Simulation summary

4H-SiC, B-for-C substitution (BC) (site 1 of 2), 1 of 16 replaced by DFT (r2SCAN) (remark: doubtful: it includes the strain energy of another functional's geometry) => substitution energy E_sub 2.41 eV
hexagonal CdS, Br-for-S substitution (BrS), +0.75% (0001) epitaxial strain, dopant fraction 1/18 by MACE-MPA-0 (machine-learned potential) => substitution energy E_sub -0.05 eV
InGa5N6 in P3m1, C substituting for N (site 1 of 6), 1 in 18 by DFT (PBE) (remark: doubtful) => substitution energy E_sub 3.14 eV
VMoSTe3 in #156, As-for-Te substitution (As_{Te}) (site 2 of 3), 1 of 12 replaced by rVV10 => substitution energy E_sub 0.60 eV
Sn3Se2Te in P-3m1, Br substituting for Te, 1 in 4 by DFT (PBE) => substitution energy E_sub -0.05 eV
CsOs2O6 in #141, C-for-O substitution (CO), 1 of 24 replaced by DFT (PBEsol) => substitution energy E_sub 3.99 eV
TaSiC2 in #186, N-for-C substitution (NC) (next to 4 Ta), 1 of 24 replaced by DFT (r2SCAN) (remark: doubtful: it includes the strain energy of another functional's geometry) => substitution energy E_sub -1.65 eV
zinc-blende SiGe in F-43m, Al substituting for Si, 1 in 16 by DFT (PBEsol) => substitution energy E_sub 0.35 eV
Al4BAs4Sb in P1, Ge substituting for Al (site 1 of 4), 1 in 12 by DFT (PBEsol) => substitution energy E_sub 1.07 eV
Si5C in #119, As-for-C substitution (AsC), 1 of 5 replaced by DFT (r2SCAN) => substitution energy E_sub -1.75 eV
InGaO3 in #194, Sn-for-Ga substitution (SnGa), 1 of 6 replaced by PET-MAD-S 1.6+D3(BJ) (machine-learned potential) => substitution energy E_sub 1.36 eV
FeCoNi in #107, Mn-for-Co substitution (MnCo), 1 of 9 replaced by SevenNet-l3i5 (machine-learned potential) (remark: doubtful: it relaxed to a cell whose proportions differ from the given one's by over 8%) => substitution energy E_sub 0.40 eV
rock salt SrTe, Hg-for-Sr substitution (HgSr), 1 of 16 replaced by PET-MAD-S 1.6 (machine-learned potential) => substitution energy E_sub 4.63 eV
Sn5Ge3Si2 in Cm, In substituting for Sn (next to 4 Sn), 1 in 15 by DFT-LDA => substitution energy E_sub 0.27 eV
In4P3As in #6, N-for-P substitution (NP) (site 3 of 3), 1 of 12 replaced by PET-OMat-S (machine-learned potential) => substitution energy E_sub 1.22 eV
GeBiSb3Se7 in #156, Ti-for-Sb substitution (TiSb) (site 2 of 3), 1 of 12 replaced by r2SCAN+rVV10 => substitution energy E_sub -2.19 eV